DFT results

crystal; space group; case; experiment; functional; result
W4Ti3CsSi14N28; P-6; -; -; r2SCAN meta-GGA; volume 13.3 Å³/atom
NaCu4O5 (sodium copper oxide); P-1; -; -; r2SCAN meta-GGA; "shear modulus 28 GPa; Young's modulus 77 GPa"
TaP (tantalum phosphide); P6_3/mmc; (10-11) surface; -; r2SCAN meta-GGA; surface energy 2.19 J/m2
Zn2NiO4 (zinc nickel oxide); P4_122; -; -; r2SCAN meta-GGA; "density 5.99 g/cm³; energy above competing phases -3 meV/atom; cohesive energy 4.03 eV/atom"
AlBeMnMo2Nb2Si; Ima2; -; -; r2SCAN meta-GGA; "density 7.13 g/cm³; energy above competing phases 115 meV/atom; cohesive energy 5.25 eV/atom; states at Fermi level 0.32 per eV per atom"
alpha-Sr3P2O8; -; -; formation enthalpy -987.3 kcal/mol, or -3.293 eV/atom (298 K); HSE06 hybrid DFT; formation energy -3.01 eV/atom
Mg25Al2O28; R-3m; -; -; r2SCAN meta-GGA; "shear modulus 119 GPa; Young's modulus 288 GPa"
CsAuUSe3; Cmcm; -; -; r²SCAN+rVV10; calculated band gap 0.49 eV
Ta2Fe3GaAs (tantalum iron gallium arsenide); R3m; -; -; r2SCAN meta-GGA; formation energy -0.14 eV/atom
SrCa2F6 (strontium calcium fluoride); P-6; -; -; HSE06 hybrid DFT; calculated least direct gap 9.24 eV
BeSb2O6(100) slab; P4_2/mnm; -; -; r2SCAN meta-GGA; surface energy 1.11 J/m2
palmierite-type Nb2Ba3O8; -; -; -; DD-RSH-CAM; calculated band gap by DD-RSH-CAM 7.69 eV